First-principles data

compound & symmetry & method & remark & net magnetization [μB per atom] \\
\hline
rhombohedral ThTeS & R3m & HSE06+D3 & - & 0.0 \\
rock-salt SrTe & Fm$\bar{3}$m & r²SCAN & - & 0.0 \\
cubic LiTiCoGe & F$\bar{4}$3m & r²SCAN+rVV10 & - & 0.0 \\
rhombohedral Ra$_{6}$IrAu & R3 & r²SCAN & - & 0.0 \\
cubic NdIrTe & F$\bar{4}$3m & r²SCAN+rVV10 & 4f moments left out & 0.0 \\
rhombohedral SrGe$_{3}$Se$_{4}$ & R3m & B3LYP & - & 0.0 \\
rhombohedral LaSm(BO$_{3}$)$_{2}$ & R$\bar{3}$ & HSE & 4f moments left out & 0.0 \\
trigonal GaSiCN & P3m1 & r²SCAN & - & 0.0 \\
SrTi3N4 & R-3m & r²SCAN & - & 0.0 \\
rhombohedral TiV$_{4}$Al$_{2}$C$_{3}$ & R$\bar{3}$m & r²SCAN & - & 0.0 \\
delafossite PrCuO$_{2}$ & - & r²SCAN+rVV10 & 4f moments left out & 0.0 \\
orthorhombic CuCl$_{2}$ & Pnnm & r²SCAN & - & 0.0 \\
rhombohedral Zr$_{6}$MnCo$_{12}$ZnAl$_{6}$ & R$\bar{3}$ & GGA-PBEsol & the magnetic order is undecided & 0.1 \\
tetragonal PtTiO$_{4}$ & I4$_{1}$md & r²SCAN+U & - & 0.0 \\
monoclinic ordered Cu$_{2}$MgHf$_{0.5}$Ti$_{0.5}$O$_{4}$ & C2/c & r²SCAN & - & 0.0 \\
orthorhombic Ca$_{2}$RhO$_{4}$ & Cmce & r²SCAN & the magnetic order is undecided & 0.1 \\
tetragonal Mg$_{3}$Pd$_{6}$Sn & P4/mmm & GGA-PBEsol & - & 0.0 \\
cubic BaSrTiSnO$_{6}$ & F$\bar{4}$3m & PBE0 & - & 0.0 \\
rhombohedral Na$_{2}$VTe$_{2}$ & R$\bar{3}$m & HSE06+D3 & the magnetic order is undecided & 0.6 \\
Mg2RuPtIn2 & P42/nnm & r²SCAN & - & 0.0 \\
orthorhombic Be$_{4}$AlAsSe$_{4}$ & Cmc2$_{1}$ & HSE & - & 0.0 \\
BaCuVO4 & P21 & r²SCAN+U & - & 0.0 \\
cubic Lu$_{2}$IrIn & Fm$\bar{3}$m & r²SCAN+rVV10 & - & 0.0 \\
tetragonal V$_{6}$CoGa & P$\bar{4}$m2 & r²SCAN & - & 0.0 \\